DFT results

Compound & Space group & System & Functional & Remark & Average electron effective mass [mₑ] \\
\hline
AlGaO$_4$Zn & R3m & +2.25% shear strain between [11-20] and [1-100] & DFT (LDA) & - & 0.28 \\
cubic hafnium oxide & Fm$\bar{3}$m & - & DFT-r2SCAN & - & 0.85 \\
orthorhombic silicon diselenide & Ibam & +3% biaxial strain in the (100) plane & rev-vdW-DF2 & - & 0.63 \\
Mg$_2$STe & P4/mmm & at 8 GPa & GLLB-SC & - & 0.31 \\
Cs2MgAsI & Ima2 & - & DFT (LDA) & - & 0.21 \\
InN$_3$Sc$_2$ & Immm & -3% uniaxial strain along [010], other dimensions held & DFT (LDA) & - & 0.40 \\
BaO$_6$PbZr$_2$ & Amm2 & at 12 GPa & DFT-PBE & - & 0.59 \\
Ge2HfSnO6 & I4mm & at 6 GPa & DFT-PBEsol & - & 0.49 \\
MgO$_4$Zn$_3$ & Pmm2 & - & DFT-r2SCAN & - & 0.25 \\
AlGa$_2$N$_4$Sc & R3m & - & optB88-vdW & - & 0.35 \\
S$_3$Te$_2$Zn$_5$ & C2 & +2% uniaxial strain along [010] & DFT-PBEsol & - & 0.12 \\
lithium thiogallate (LiGaS$_2$) & R3m & - & optB88-vdW & - & 0.19 \\
ScTaO4 & I41/a & - & revTPSS & - & 1.63 \\
PtS$_4$Zr & P2/m & - & LDA (VWN) & - & 0.40 \\
N$_8$PbSi$_5$ & Pm & - & DFT-PBE & - & 0.56 \\
GeO$_4$Si & P321 & at 9 GPa & BLYP & - & 0.53 \\
BaCaTi2O6 & Fm-3m, cubic & biaxial ε∥ = -0.75%, (111) plane & DFT-r2SCAN & doubtful: the result may have an error that comes from the set-up or the analysis & 0.61 \\
BiNbO$_6$Pb$_2$ & Amm2 & - & vdW-DF & doubtful & 0.58 \\
Br$_3$Cs$_2$I$_3$Sn & Fmm2 & +3% shear strain between [001] and [010] & DFT-PBEsol & doubtful: the gap is so narrow that the bands may be inverted & 0.23 \\
cubic double perovskite AlO$_6$SbSr$_2$ & - & - & PBE+D4 & - & 0.26 \\
GeSi3O8 & P2/m & - & DFT-PBEsol & - & 0.45 \\
zirconium germanate (ZrGeO$_4$) & I$\bar{4}$m2 & - & DFT-PBEsol & - & 0.60 \\
CdNbO$_7$VZn & P1 & -1% biaxial strain in the (001) plane & DFT-PBE & - & 1.89 \\
LuO$_3$Sc & R32 & - & DFT-PBEsol & doubtful & 2.78 \\
Mo$_3$SSe$_7$W & - & two-dimensional structure & WC & - & 0.45 \\
InGe2SbS5 & - & sheet & DFT-PBEsol & - & 0.22 \\
O$_8$SiTi$_3$ & C2/m & +1.6% biaxial strain in the (001) plane & DFT-PBE & - & 0.94 \\
Cd$_4$S$_7$Zn$_3$ & Imm2 & - & DFT-PBE & - & 0.14 \\
ScIn3O6 & R3 & -2% uniaxial strain along [11-20] & DFT-PBEsol & - & 0.27 \\
B3N2As & Cm & - & GFN1-xTB (tight binding) & - & 0.62 \\
O$_5$Te$_2$Zn & Pbcn & - & DFT-r2SCAN & - & 1.06 \\
calcite-type zinc carbonate & - & +3% biaxial strain in the (10-10) plane, other dimensions held & DFT-PBE & - & 0.65 \\